| Formula | Case | Theory | Remark | Result |
|---|---|---|---|---|
| amorphous InGaZnO4 (cooled at 3 K/ps) | O atom (bonded to 2 In and 1 Ga; 2.49 Å from the defect) at an O vacancy holding two H (charge +2; as one H on metal and a hydroxyl; the missing O was bonded to 3 In and 1 Zn; nearest metals In at 2.1 Å, In at 2.1 Å, In at 2.6 Å, Zn at 2.7 Å and Ga at 3.2 Å) | HSE06 on r2SCAN geometries | such values missed their lab check; a learned potential made the glass | NQCC C_Q for ¹⁷O 5.91 MHz |
| amorphous SiO2 with a surface OH density of 4.1 nm⁻² | etch step (*O)2Si(OH)2 + H3PO4(g) → (*O)Si(OH)2(OPO(OH)2) + *OH (H3PO4 breaking the Si-O back bond; once the site has reacted with 1 H2O), at the Si atom initially coordinated to four O atoms at 1.61, 1.63, 1.63 and 1.63 Å, breaking the 1.63 Å bond, 1.45 nm² supercell | r2SCAN+rVV10 | one patch of a glass that a learned potential made; one site of one small amorphous model; the surface is metastable, as it has a lower form | Si-O distance at the transition state (a bond that the reaction forms) 1.68 Å; O-H distance at the transition state (a bond that the reaction forms) 1.39 Å; scissile O–H bond length in the transition structure 1.08 Å; scissile Si–O bond length in the transition structure 2.02 Å |